Calculated properties

orthorhombic Hf0.5Zr0.5O2(100) on amorphous SiO2, Zr atom (bonded to 7 O at 2.05 to 2.45 Å; 2.4 Å from the defect's centre; 4.2 Å into the orthorhombic Hf0.5Zr0.5O2 from the interface) at an O vacancy (charge +2; 3.0 Å into the orthorhombic Hf0.5Zr0.5O2 from the interface) in a stack by HSE06 ΔSCF (remark: atoms' shifts narrowly missed their lab check; one small model of the interface; the alloy is an ordered stand-in) -> core-level Zr 3d binding-energy shift (relative to the mean line inside the orthorhombic Hf0.5Zr0.5O2 without the defect) 0.52 eV